Computed values

r2SCAN+rVV10 on rev-vdW-DF2 geometries predicts that an ordered monolayer of the amine C12H27N (R-NH2 → RNH2*, R = dodecyl) on clean Ru(101̄0) (1-molecule cell, 4.36 molecules/nm²) (remark: not checked against measurements) has a reaction energy per molecule (from the uncoated surface and the gas, negative if favourable) of -2.32 eV and a work function of the uncoated surface of 4.85 eV.
ωB97X-D3(BJ) gives the reactant-side complex (gas-phase ligand exchange, TiH₃Br + SiH₄ → TiH₄ + SiH₃Br) (in the singlet electronic state) a H-Si Mayer bond order (additional bond between the two reactants) of 0.29 and a total Hirshfeld charge on the first reactant's atoms of -0.15 e.
r2SCAN gives O on N's site in Si2N2O (Cmc21) (net spin 0 μB at charge -1 and 1 μB at charge -2, in a metastable form at charge -2) (remark: one charge is never the lowest (negative U); one charge would lose its carrier to a band; such barriers missed their lab check, and real ones can be far lower) a classical capture barrier from the configuration-coordinate curves (electron capture at charge -1) of 0.59 eV.
rev-vdW-DF2 predicts that the band of the C-H stretch of CH bonded to two C and Ru (the higher in wavenumber of 2 such; one mode per cell) at the reacting site after the step Ru(chd)(CO)3 → Ru(chd)(CO)2* + CO (chd = 1,3-cyclohexadiene) on OH-terminated α-cristobalite SiO₂(101) with 4.9 single Si-OH groups per nm² (1.6 nm² supercell) (remark: such values missed their lab check in r2SCAN+rVV10; the product may have lower forms) has a harmonic wavenumber of 3094 cm-1.
r2SCAN predicts that a defect pair of a nitrogen-for-oxygen substitution and an interstitial hydrogen atom (N_{O}–Hᵢ) in wurtzite ZnO (spin-polarized, total moment 1 μB at charge state +1 and 0 μB at charge state 0, not the lowest-energy structure but a metastable one at charge state 0) (remark: one charge would lose its carrier to a band; from an extrapolated curve; such values missed their lab check) has a relaxation energy (charge +1, from the geometry of charge 0) of 0.26 eV and a Huang Rhys factor (charge +1, from the geometry of charge 0) of 5.8.
PBE0-D3(BJ)//ωB97X-D3(BJ) gives the gas-phase dissociative ionization e⁻ + Ni(NMe2) → Ni + NMe2⁺ (rearranged) + 2 e⁻ (remark: not checked against measurements; the double hybrid and the other functionals disagree) a thermochemical threshold energy at 0 K of 7.97 eV.
B3LYP-D4/C-PCM predicts that the fifth intermediate in the aqueous cleavage of the Ge-N bond of GeF3-NHGe(OH)3 (a cluster model of the oxidised surface of a nitride of Ge) by HF2⁻ (3 further explicit waters, etchant at 1 mol/L, associative path; at this point: adduct) has a Ge-N distance (bond to the leaving group) of 2.059 Å, a Ge-O distance (new bond) of 1.897 Å and an angle between the new bond and the bond to the leaving group of 90 degrees.
r2SCAN on r2SCAN+rVV10 geometries predicts that an F atom (bonded to C; F-C 1.31 Å; one of 4 alike) of intact adsorbed hexafluorobutadiene on fluorinated monoclinic HfO₂(1̄11) surface (18.3 F/nm²) (coverage = 0.76/nm2) (remark: the surface is metastable, as it has a lower form) has a Bader charge of F (ground state) of -0.65 e, a Bader charge of F (with the core hole, counting its charge) of 0.07 e, an adsorbate's gain of Bader electrons with the core hole (which overstates the charge transfer) of 0.04 and a range of the initial-state F 1s shifts over the like atoms (highest less lowest) of 0.23 eV.